DFT results

crystal  system  functional  remark  result
diamond(111), with one H on each top C atom  ordered monolayer of the alkene C8H8 (C-H* + R-CH=CH2 → C-CH2CH2R*, R = phenyl)  r2SCAN+rVV10 on rev-vdW-DF2 geometries  this kind of calculation missed its lab check  most favourable monolayer density in terms of energy per molecule (of 3.65, 4.56 and 5.21) 4.56 molecules/nm²
bare wurtzite ZnO(10-10)  ordered monolayer of the sulfonic acid C10H5F17O3S (R-SO3H → RSO3* + H*, R = 1H,1H,2H,2H-perfluorodecyl, H* on a surface anion)  rev-vdW-DF2  this kind of calculation missed its lab check  most favourable monolayer density in terms of energy per molecule (of 1.99, 2.39 and 2.98) 2.98 molecules/nm²
bare rutile SnO2(110)  ordered monolayer of the amine C8H19N (R-NH2 → RNH2*, R = octyl)  rev-vdW-DF2  this kind of calculation missed its lab check; sensitive to the slab's thickness; at one density or more, not every molecule is bonded to the surface  most favourable monolayer density in terms of energy per molecule (of 2.33, 3.11 and 4.66) 2.33 molecules/nm²
unmodified silver (111)  ordered monolayer of the phosphonic acid C6H7O3P (R-PO(OH)2 → RPO3* + H2, R = phenyl)  optB88-vdW on rev-vdW-DF2 geometries  this kind of calculation missed its lab check  most favourable monolayer density in terms of energy per molecule (of 3.47, 3.97 and 4.63) 3.47 molecules/nm²
unmodified platinum (111)  ordered monolayer of the amine C4H11N (R-NH2 → RNH2*, R = butyl)  BEEF-vdW on rev-vdW-DF2 geometries  this kind of calculation missed its lab check  most favourable monolayer density in terms of energy per molecule (of 3.75, 4.28 and 5) 3.75 molecules/nm²
unfunctionalized MgO(100)  ordered monolayer of the thiol C4H10S (R-SH → RS* + H*, R = butyl, H* on a surface anion)  BEEF-vdW on rev-vdW-DF2 geometries  this kind of calculation missed its lab check; at one density or more, protons moved, so the layer isn't quite the equation's product  most favourable monolayer density in terms of energy per molecule (of 3.25, 3.79 and 4.55) 4.55 molecules/nm²
bare W(110)  ordered monolayer of the amine C6H7N (R-NH2 → RNH2*, R = phenyl)  r2SCAN+rVV10 on rev-vdW-DF2 geometries  this kind of calculation missed its lab check; at one density or more, a ring has leant over, and binds through its carbons  most favourable monolayer density in terms of energy per molecule (of 3.54, 4.04 and 4.72) 3.54 molecules/nm²
unmodified ruthenium (0001)  ordered monolayer of the alcohol C10H5F17O (R-OH → RO* + ½ H2, R = 1H,1H,2H,2H-perfluorodecyl)  rev-vdW-DF2  this kind of calculation missed its lab check  most favourable monolayer density in terms of energy per molecule (of 2.27, 2.65 and 3.17) 2.65 molecules/nm²
unfunctionalized AlN(10-10)  ordered monolayer of the alcohol C4H10O (R-OH → RO* + H*, R = butyl, H* on a surface anion)  BEEF-vdW on rev-vdW-DF2 geometries  this kind of calculation missed its lab check  most favourable monolayer density in terms of energy per molecule (of 2.59, 3.24 and 4.32) 3.24 molecules/nm²
bare RuAl(110)  ordered monolayer of the thiol C2H6S (R-SH → RS* + ½ H2, R = ethyl)  r2SCAN+rVV10 on rev-vdW-DF2 geometries  this kind of calculation missed its lab check; r2SCAN+rVV10's magnetism here may be an artefact  most favourable monolayer density in terms of energy per molecule (of 3.19, 3.99 and 5.32) 3.99 molecules/nm²
unmodified niobium (110)  ordered monolayer of the thiol C18H38S (R-SH → RS* + ½ H2, R = octadecyl)  r2SCAN+rVV10 on rev-vdW-DF2 geometries  this kind of calculation missed its lab check  most favourable monolayer density in terms of energy per molecule (of 3.72, 4.34 and 5.21) 4.34 molecules/nm²
bare NiAl(110)  ordered monolayer of the alcohol C18H38O (R-OH → RO* + ½ H2, R = octadecyl)  BEEF-vdW on rev-vdW-DF2 geometries  this kind of calculation missed its lab check  optimal packing density in terms of energy per molecule, comparing 3.46 and 4.33 3.46 molecules/nm²
hydroxylated (0001) surface of α-Al2O3 with a bridging OH coverage of 15.3 per nm²  ordered monolayer of the silanetriol C6H3F5O3Si (O-H* + R-Si(OH)3 → O-Si(OH)2R* + H2O, R = pentafluorophenyl)  r2SCAN+rVV10 on rev-vdW-DF2 geometries  this kind of calculation missed its lab check; the silanes aren't cross-linked  optimal packing density in terms of energy per molecule, comparing 2.56 and 3.41 2.56 molecules/nm²
unfunctionalized GaN(10-10)  ordered monolayer of the carboxylic acid C7HF5O2 (R-COOH → RCOO* + H*, R = pentafluorophenyl, H* on a surface anion)  optB88-vdW on rev-vdW-DF2 geometries  this kind of calculation missed its lab check  most favourable monolayer density in terms of energy per molecule (of 2.43, 3.04 and 4.06) 3.04 molecules/nm²
unmodified gold (111)  ordered monolayer of C6H6O (R-OH → RO* + ½ H2, R = phenyl)  optB88-vdW on rev-vdW-DF2 geometries  this kind of calculation missed its lab check; without the herringbone reconstruction  most favourable monolayer density in terms of energy per molecule (of 3.43, 3.92 and 4.58) 3.92 molecules/nm²
unmodified rhenium (0001)  ordered monolayer of the amine C4H11N (R-NH2 → RNH2*, R = butyl)  optB88-vdW on rev-vdW-DF2 geometries  this kind of calculation missed its lab check  most favourable monolayer density in terms of energy per molecule (of 3.81, 4.36 and 5.08) 3.81 molecules/nm²
bare hexagonal La2O3(0001)  ordered monolayer of the alcohol C4H10O (R-OH → RO* + H*, R = butyl, H* on a surface anion)  rev-vdW-DF2  this kind of calculation missed its lab check; at one density or more, includes a rearrangement of the surface  most favourable monolayer density in terms of energy per molecule (of 2.99, 3.74 and 4.99) 3.74 molecules/nm²
unmodified titanium (0001)  ordered monolayer of the phosphonic acid C10H6F17O3P (R-PO(OH)2 → RPO3H* + ½ H2, R = 1H,1H,2H,2H-perfluorodecyl)  r2SCAN+rVV10 on rev-vdW-DF2 geometries  this kind of calculation missed its lab check; r2SCAN+rVV10's magnetism here may be an artefact; at one density or more, a packing with broken molecules is lower, so the layer may not last; at one density or more, without spin, though the layer may be magnetic; at one density or more, a packing that reacted further is lower, so the layer may not last  most favourable monolayer density in terms of energy per molecule (of 2.25, 2.69 and 3.37) 2.25 molecules/nm²
bare tetragonal SrTiO3(001), TiO2-ended  ordered monolayer of the alcohol C10H5F17O (R-OH → RO* + H*, R = 1H,1H,2H,2H-perfluorodecyl, H* on a surface anion)  r2SCAN+rVV10 on rev-vdW-DF2 geometries  this kind of calculation missed its lab check  most favourable monolayer density in terms of energy per molecule (of 1.65, 2.2 and 3.3) 1.65 molecules/nm²
bare Cu(100)  ordered monolayer of the phosphonic acid C6H2F5O3P (R-PO(OH)2 → RPO3H* + ½ H2, R = pentafluorophenyl)  r2SCAN+rVV10 on rev-vdW-DF2 geometries  this kind of calculation missed its lab check  most favourable monolayer density in terms of energy per molecule (of 2.63, 3.16 and 3.94) 3.94 molecules/nm²
bare Al(111)  ordered monolayer of the carboxylic acid C7H5F9O2 (R-COOH → RCOO* + ½ H2, R = 1H,1H,2H,2H-perfluorohexyl)  rev-vdW-DF2  this kind of calculation missed its lab check  most favourable monolayer density in terms of energy per molecule (of 2.42, 2.9 and 3.63) 3.63 molecules/nm²
unfunctionalized RuO2(110)  ordered monolayer of the alcohol C12H26O (R-OH → RO* + H*, R = dodecyl, H* on a surface anion)  BEEF-vdW on rev-vdW-DF2 geometries  this kind of calculation missed its lab check; r2SCAN+rVV10's magnetism here may be an artefact; at one density or more, protons moved, so the layer isn't quite the equation's product; at one density or more, without spin, though the layer may be magnetic  most favourable monolayer density in terms of energy per molecule (of 2.55, 3.4 and 5.1) 2.55 molecules/nm²
bare CoSi2(111), ending in a Si-Co-Si trilayer  ordered monolayer of the carboxylic acid C9H18O2 (R-COOH → RCOO* + ½ H2, R = octyl)  BEEF-vdW on rev-vdW-DF2 geometries  this kind of calculation missed its lab check; at one density or more, includes a rearrangement of the surface  most favourable monolayer density in terms of energy per molecule (of 3.28, 4.1 and 5.47) 4.10 molecules/nm²
unmodified nickel (111)  ordered monolayer of the thiol C11H22S (R-SH → RS* + ½ H2, R = undec-10-enyl)  r2SCAN+rVV10 on rev-vdW-DF2 geometries  this kind of calculation missed its lab check  most favourable monolayer density in terms of energy per molecule (of 3.85, 4.81 and 5.5) 3.85 molecules/nm²
unfunctionalized ZrN(100)  ordered monolayer of the phosphonic acid C6H7O3P (R-PO(OH)2 → RPO3H* + ½ H2, R = phenyl)  BEEF-vdW on rev-vdW-DF2 geometries  this kind of calculation missed its lab check  most favourable monolayer density in terms of energy per molecule (of 3.18, 3.82 and 4.77) 3.18 molecules/nm²
bare m-ZrO2(-111) surface  ordered monolayer of the sulfonic acid C6H6O3S (R-SO3H → RSO3* + H*, R = phenyl, H* on a surface anion)  r2SCAN+rVV10 on rev-vdW-DF2 geometries  this kind of calculation missed its lab check  optimal packing density in terms of energy per molecule, comparing 2.25 and 4.51 2.25 molecules/nm²
Si(111), with one OH on each top Si atom  ordered monolayer of the aminosilane C10H17NSi (O-H* + R-SiMe2(NMe2) → O-SiMe2R* + HNMe2, R = phenyl)  rev-vdW-DF2  this kind of calculation missed its lab check; at one density or more, includes a rearrangement of the surface  most favourable monolayer density in terms of energy per molecule (of 2.23, 2.61 and 3.13) 2.23 molecules/nm²
bare m-HfO2(001) surface  ordered monolayer of the phosphonic acid C7H9O3P (R-PO(OH)2 → RPO3H* + H*, R = benzyl, H* on a surface anion)  rev-vdW-DF2  this kind of calculation missed its lab check; at one density or more, includes a rearrangement of the surface; at one density or more, protons moved, so the layer isn't quite the equation's product  optimal packing density in terms of energy per molecule, comparing 2.53 and 3.79 2.53 molecules/nm²
unmodified rhodium (111)  ordered monolayer of the thiol C7H8S (R-SH → RS* + ½ H2, R = benzyl)  rev-vdW-DF2  this kind of calculation missed its lab check  most favourable monolayer density in terms of energy per molecule (of 3.22, 4.02 and 4.6) 3.22 molecules/nm²